When a neutral vacancy on the barium sublattice in Ag1 Ba1 Sb1 Sr1 in F4̄3m, #216 (32-atom supercell, referenced to the pure elements) is calculated with SevenNet-0 (machine-learned potential), the energy of formation is 2.14 eV. When a neutral vacancy on the iridium sublattice (site 2 of 2) in Ir2 O8 Ru1 W1 in Cmm2, #35 (24-atom supercell, referenced to the pure elements) is calculated with r2SCAN, the energy of formation is 1.21 eV. When the neutral copper interstitial in Au1 Sb1 Sn1 in F4̄3m, #216 (24-atom supercell, referenced to the pure elements) is calculated with PBEsol, the energy of formation is 0.82 eV. We ran HSE06 on a neutral vacancy on the tellurium sublattice (site 1 of 5) in Pb5 Sn3 Te8 in Cmmm, #65 (32-atom supercell, referenced to the pure elements) (remark: doubtful: it includes the strain energy of another functional's geometry) and found that its energy of formation is 2.03 eV. We ran BEEF-vdW on a neutral vacancy on the selenium sublattice (site 3 of 4) in ordered W₀.₂₅Mo₀.₇₅Se₂ in Imm2, #44 (24-atom supercell, referenced to the pure elements) (remark: doubtful: it includes the strain energy of another functional's geometry) and found that its energy of formation is 2.67 eV. We ran MACE-MPA-0 (machine-learned potential) on the neutral carbon interstitial in Bi1 In2 Mg1 in P4/mmm, #123 (32-atom supercell, referenced to the pure elements) (remark: doubtful: it relaxed to a cell whose proportions differ from the given one's by over 8%) and found that its energy of formation is 3.34 eV. We ran HSE06 on a neutral C vacancy (site 4 of 5) in HfNb3WC5 in R3m (40-atom cell, from the pure elements) (remark: doubtful: it includes the strain energy of another functional's geometry) and found that its energy of formation is -0.43 eV. We ran r2SCAN on a neutral Pd-on-In antisite (site 2 of 2) in Mg12PdIn3 in P4/mmm (32-atom cell, from the pure elements) and found that its energy of formation is -0.71 eV. We ran HSE06 on a neutral Se-on-Pb antisite (next to 5 S and 1 Se) in Pb2SSe in P4/nmm (32-atom cell, from the pure elements) (remark: doubtful: it includes the strain energy of another functional's geometry) and found that its energy of formation is 3.29 eV. We ran r2SCAN on a neutral vacancy on the lanthanum sublattice (next to 4 Ag, 8 La and 1 Sr) in Ag1 La2 Sr1 in P4mm, #99 (32-atom supercell, referenced to the pure elements) and found that its energy of formation is 1.29 eV. When a neutral tin-on-tantalum antisite defect in Sn2 Ta1 Ti3 in P3̄m1, #164 (54-atom supercell, referenced to the pure elements) is calculated with r2SCAN+D3(BJ), the energy of formation is 1.25 eV. When the neutral oxygen interstitial in Cu1 Sr2 in C2/m, #12 (36-atom host supercell, Cu-rich regime) is calculated with MACE-MPA-0 (machine-learned potential), the energy of formation is -5.10 eV.